Calculated properties

bixbyite In2O3, N interstitial, charge +2, spin 1/2, about C1 symmetry, nucleus: In with 5 O at 2.09 to 2.23 Å and 1 N at 2.29 Å, 2.29 Å from the atom with the most spin by r²SCAN on HSE06 geometries → ¹¹⁵In nuclear quadrupole coupling constant 121 MHz, atomic spin population (Voronoi partitioning) 0.004 electrons
InGaZnO4 in P2/m, W on In's site next to Zn on Ga's site, Ga and Zn ordered in rows, charge 0, spin 1, on the In site with 6 O at a mean 2.19 Å, about Cs symmetry, nucleus: In with 6 O at 2.14 to 2.21 Å, 3.32 Å from the atom with the most spin, mean of 2 alike by hybrid DFT (HSE06) (remark: sensitive to the k-mesh) → ¹¹⁵In nuclear quadrupole coupling constant 158 MHz, asymmetry parameter of the electric-field-gradient (EFG) tensor 0.53, atomic spin population (Voronoi partitioning) 0.020 electrons, s contribution to the site's PAW-sphere spin magnetisation 0.019 electrons, p-projected spin magnetization within the atom's PAW sphere 0.005 electrons, atomic d spin population ρd (PAW sphere) 0.001 electrons